First-principles data

DFT (r2SCAN) run on Y4Ir3 (310) [I-43d, #220] finished: surface energy γ = 1.30 J/m^2
DFT (r2SCAN) run on TbCoGe2 (110) [Cmcm, #63], NM calculation finished: surface energy γ = 1.31 J/m^2
DFT (r2SCAN) run on Zr2Al4C5 [R-3m, #166] finished: ρ_calc = 4.40 g/cm^3, formation energy with respect to competing phases = 29 meV atom⁻¹, crystal binding energy relative to isolated atoms = 6.31 eV per atom, DOS at the Fermi level = 0.17 per eV per atom
DFT (r2SCAN) run on Sr2Hf3N5 [P21/m, #11] finished: bulk modulus B = 155 GPa
G0W0 from r²SCAN run on H4Si2C2OF2 [Imm2, #44] finished: calculated Eg,dir − Eg (G0W0, no excitonic effects) = 0.00 eV
r²SCAN+rVV10 run on KLuO2 [R-3m, #166] finished: net magnetization = 0.00 μB per atom
r²SCAN+rVV10 run on Y3AsS3 [Pm-3m, #221] finished: formation energy from the elements = -2.12 eV per atom
DFT (r2SCAN) run on KLa2CuMo4O16 [P1] finished: bulk modulus B = 48 GPa
DFT (r2SCAN) run on FeRuIrGe [P4/nmm, #129] finished: calculated Eg = 0.00 eV
DFT (r2SCAN) run on monoclinic BaBiO3 (100) [C2/m, #12] finished: electron work function = 3.04 eV
DFT (r2SCAN) run on Ce3HfO8 [C2/c, #15] finished: G = 67 GPa, Young's modulus (Y) = 176 GPa
r²SCANh run on TlAg16Ga7B8O32 [P1] finished: mean atomic volume = 11.3 Å^3/atom
r²SCAN+rVV10 run on HgMo2Te4 [P-3m1] finished: bulk modulus B = 36 GPa
DFT (r2SCAN) run on CaTi2O5 [Pmmn, #59] finished: mean atomic volume = 12.8 Å^3/atom
DFT (r2SCAN) run on La2Pt2SiAs [Imm2, #44] finished: G = 37 GPa, Young's modulus (Y) = 101 GPa
DFT (r2SCAN) run on Cs3Ti8O16 [Cm, #8] (remark: the magnetic order is undecided) finished: net magnetization = 0.04 μB per atom